When a two-dimensional crystal of rhombohedral MoAsF (space group R3m) (2 layers) is calculated with LAK (remark: doubtful), the ionization potential is 5.94 eV.
We ran GGA-PBE on the (10-10) surface of hexagonal WN (space group P6_3mc) (10.0 Å film) and found that its density of states within about 0.4 eV of the Fermi level is 0.595 states/eV per atom.
We ran PBE+D3(BJ) on monoclinic HfSSe (space group C2/m) (remark: doubtful) and found that its mean electron mass is 0.43 electron masses.
We ran GGA-PBE on the (100) surface of AgCu2AuSn2 (space group I4mm) (8.4 Å film) and found that its surface energy is 0.70 J/m².